r2SCAN+D3(BJ) predicts that a sheet of BiSb3Se6 (space group Cm) (1 layer) has an electron affinity of 4.8 eV.
RPBE predicts that the (010) surface of AlTaO4 (space group C2/c) (10.0 Å film) has an electron affinity of 3.5 eV.
DFT (PBEsol) predicts that the (100) surface of MgZn4S5 (space group Imm2) (7.6 Å film) has an electron affinity of 3.5 eV.
DFT (PBEsol) gives the (010) surface plane of HfO6SnZn2 (space group P2_1/c) (8.0 Å film) an electron affinity of 4.6 eV.
PBE+D3(BJ) predicts that the (11-20) surface of CdHgSe2 (space group P3m1) (6.6 Å film) has an electron affinity of 4.4 eV.
DFT (PBEsol) gives the (101) surface plane of Gd2O2Se (space group I4/mmm) (7.3 Å film) an electron affinity of 2.4 eV.
DFT (PBE) predicts that a sheet of InS has an electron affinity of 4.4 eV.
SCAN gives the (100) surface plane of ordered Rb0.5Na0.5LiO (space group Pmn2_1) (5.2 Å film) an electron affinity of 1.1 eV.